DFT results

TaAu3 (P4/mmm)
functional: LDA
electronic DOS in a window of about ±0.2 eV centered on the Fermi energy: 0.511 states/eV per atom
average Fermi velocity: 6.911 10⁵ m/s

Ag2HgSiS4 (I-42m)
functional: HISS+SOC
calculated smallest valence-to-conduction band gap at the same k-point: 2.329 eV
hole effective mass (harmonic mean over directions): 1.043 m0

PbSnSr2Br8 (C2/m, no. 12)
functional: MS1
remark: doubtful: it includes the strain energy of another functional's geometry
heat of formation: -1.58 eV atom⁻¹

NiRhMo2 (P4/mmm, no. 123)
functional: PBEsol
resistivity ρ at 300 K: 14.9 uOhm cm

Zn3CdSeTe3 (Pmm2, no. 25)
functional: PBEsol
aggregate shear-wave velocity VS: 1.946 km/s
Debye temperature derived from elastic moduli: 213.6 K

Al10AgCu (C2/m, no. 12)
functional: optPBE-vdW
electronic DOS in a window of about ±0.4 eV centered on the Fermi energy: 0.392 states/eV per atom
enthalpy of mixing ΔH_mix from the P-3m1 end members AgAl5 and CuAl5: 6.560 meV atom⁻¹

CsYIn2Br5Cl (P1)
functional: HSE06
mean atomic volume: 41.8 Å^3/atom

YLiC (F-43m, no. 216)
functional: PET-OMAD-S+D3(BJ) (machine-learned potential)
compression modulus: 91 GPa

ZnCuGe (F-43m, no. 216)
functional: HSE06
elastic modulus C44: 39.01 GPa
polycrystalline Poisson's ratio ν (Hill average): 0.352
polycrystalline longitudinal elastic wave velocity vl: 4.243 km/s
aggregate shear-wave velocity VS: 2.026 km/s
Debye temperature derived from elastic moduli: 269.4 K

BeCa7 (P-6m2, no. 187)
functional: r2SCAN
mass density: 1.585 g/cm³
average nearest-neighbor distance ⟨dNN⟩: 3.696 Å
a-axis lattice constant: 7.603 Å
length of lattice vector c: 6.060 Å
average distance from Be to its 12 nearest neighbors: 3.745 Å
average distance from Ca to its 12 nearest neighbors: 3.776 Å

Bi3AsSe3Te3 (R3m)
functional: rVV10
remark: without LO-TO splitting
maximum zone-center phonon frequency (no LO-TO splitting): 175 cm⁻¹

Al2GaBN4 (I-4, no. 82), at p = 3 GPa
functional: PBE0
calculated smallest valence-to-conduction band gap at the same k-point: 5.082 eV